First-principles data

RbAgS<sub>3</sub> in C2/c, No. 15, (001) facet, film thickness 3.5 Å; HSE06; computed electronic band gap 3.13 eV
LaCoC<sub>2</sub> in Amm2, No. 38, (110) facet, film thickness 11.8 Å; PBEsol; surface formation energy 1.46 J m⁻²
Na<sub>2</sub>BeGeAs<sub>2</sub> in P3m1, No. 156, neutral As vacancy (next to 3 Ge), 54-atom simulation cell; HLE16; computed largest energy gap near the Fermi level 0.364 eV; computed energy separation between the highest filled and lowest empty states 0.000 eV
BeCdSi<sub>2</sub>P<sub>4</sub> in Ama2, No. 40; PET-OMat-S (machine-learned potential); atomic volume 19.5 Å^3/atom